According to r²SCAN+rVV10, orthorhombic Y4BiS2 in Cmcm has a reflection dip wavelength λ_dip of 440 nm and a reflectance at the local minimum of the reflection spectrum of 30 %.

According to DFT-r2SCAN, tetragonal Y2Pt4AgGa3 in P-4m2 has a reflection dip wavelength λ_dip of 420 nm and a reflectance at the local minimum of the reflection spectrum of 38 %.

According to DFT-r2SCAN, ScSi2 in Cmcm has a reflection dip wavelength λ_dip of 440 nm and a reflectance at the local minimum of the reflection spectrum of 47 %.

At the DFT-r2SCAN level, NiRuGe4 in I4/mcm shows a reflection dip wavelength λ_dip of 530 nm and a reflectance at the local minimum of the reflection spectrum of 44 %.

At the DFT-r2SCAN level, tetragonal VCr4Mn5 in P4/mmm shows a reflection dip wavelength λ_dip of 540 nm and a reflectance at the local minimum of the reflection spectrum of 40 %.

At the DFT-r2SCAN level, tetragonal Y5NiZn4 in P4/mmm shows a reflection dip wavelength λ_dip of 420 nm and a reflectance at the local minimum of the reflection spectrum of 44 %.

At the DFT-r2SCAN level, hexagonal Sc5Rh3 in P63/mcm shows a reflection dip wavelength λ_dip of 510 nm and a reflectance at the local minimum of the reflection spectrum of 47 %.

According to DFT-r2SCAN, cubic NbCoNiGa in F-43m has a reflection dip wavelength λ_dip of 620 nm and a reflectance at the local minimum of the reflection spectrum of 46 %.

According to DFT-r2SCAN, cubic PtGaAl in F-43m has a reflection dip wavelength λ_dip of 390 nm and a reflectance at the local minimum of the reflection spectrum of 20 %.

At the r²SCAN+rVV10 level, rhombohedral Y8Bi3Te4Se in R-3m shows a reflection dip wavelength λ_dip of 720 nm and a reflectance at the local minimum of the reflection spectrum of 23 %.

According to DFT-r2SCAN, orthorhombic ZrSb2 (zirconium diantimonide) in Pnnm has a reflection dip wavelength λ_dip of 560 nm and a reflectance at the local minimum of the reflection spectrum of 50 %.

At the r²SCAN+rVV10 level, monoclinic Ba2YSe3 in C2/m shows a reflection dip wavelength λ_dip of 730 nm and a reflectance at the local minimum of the reflection spectrum of 2 %.

At the DFT-r2SCAN level, C14 YMg2 in P63/mmc shows a reflection dip wavelength λ_dip of 570 nm and a reflectance at the local minimum of the reflection spectrum of 45 %.

According to DFT-r2SCAN, CaY2Ag3 in P-3m1 has a reflection dip wavelength λ_dip of 600 nm and a reflectance at the local minimum of the reflection spectrum of 36 %.

At the DFT-r2SCAN level, rhombohedral ScCu3 in R-3m shows a reflection dip wavelength λ_dip of 460 nm and a reflectance at the local minimum of the reflection spectrum of 44 %.

At the DFT-r2SCAN level, BiPdS in P213 shows a reflection dip wavelength λ_dip of 460 nm and a reflectance at the local minimum of the reflection spectrum of 42 %.

According to DFT-r2SCAN, tetragonal Ti2CrGe2 in P4/mbm has a reflection dip wavelength λ_dip of 700 nm and a reflectance at the local minimum of the reflection spectrum of 47 %.

At the r²SCAN+rVV10 level, monoclinic Ba2SrYS4 in P2/m shows a reflection dip wavelength λ_dip of 720 nm and a reflectance at the local minimum of the reflection spectrum of 1 %.

At the DFT-r2SCAN level, tetragonal Sc5CuAu4 in P4/mmm shows a reflection dip wavelength λ_dip of 500 nm and a reflectance at the local minimum of the reflection spectrum of 24 %.

At the DFT-r2SCAN level, AcCuGa6 in P4/mmm shows a reflection dip wavelength λ_dip of 620 nm and a reflectance at the local minimum of the reflection spectrum of 58 %.

According to DFT-r2SCAN, hexagonal BaIrAl9 in P63/mmc has a reflection dip wavelength λ_dip of 720 nm and a reflectance at the local minimum of the reflection spectrum of 61 %.

According to DFT-r2SCAN, orthorhombic Ag3Ga in Pmmn has a reflection dip wavelength λ_dip of 490 nm and a reflectance at the local minimum of the reflection spectrum of 59 %.

According to DFT-r2SCAN, Ca2SnN2 in Cmce has a reflection dip wavelength λ_dip of 700 nm and a reflectance at the local minimum of the reflection spectrum of 19 %.

At the DFT-r2SCAN level, SrPt4Tl in F-43m shows a reflection dip wavelength λ_dip of 500 nm and a reflectance at the local minimum of the reflection spectrum of 54 %.

According to DFT-r2SCAN, monoclinic SrAuSn2 in P21/m has a reflection dip wavelength λ_dip of 520 nm and a reflectance at the local minimum of the reflection spectrum of 47 %.

At the DFT-r2SCAN level, cubic CoInSn in F-43m shows a reflection dip wavelength λ_dip of 560 nm and a reflectance at the local minimum of the reflection spectrum of 51 %.

According to DFT-r2SCAN, hexagonal Y3Au2Cd3 in P-62m has a reflection dip wavelength λ_dip of 500 nm and a reflectance at the local minimum of the reflection spectrum of 47 %.

According to r²SCAN+rVV10, orthorhombic NiTiTe2 in Pmna has a reflection dip wavelength λ_dip of 480 nm and a reflectance at the local minimum of the reflection spectrum of 40 %.

According to DFT-r2SCAN, rhombohedral BaAu2Sn in R-3m has a reflection dip wavelength λ_dip of 470 nm and a reflectance at the local minimum of the reflection spectrum of 36 %.

At the DFT-r2SCAN level, trigonal MgTiPd2Ga2 in P-3m1 shows a reflection dip wavelength λ_dip of 460 nm and a reflectance at the local minimum of the reflection spectrum of 46 %.

According to r²SCAN+rVV10, Ba2PtGa in R3m has a reflection dip wavelength λ_dip of 400 nm and a reflectance at the local minimum of the reflection spectrum of 25 %.

According to DFT-r2SCAN, Ta3Nb4Sn in P4/mmm has a reflection dip wavelength λ_dip of 460 nm and a reflectance at the local minimum of the reflection spectrum of 46 %.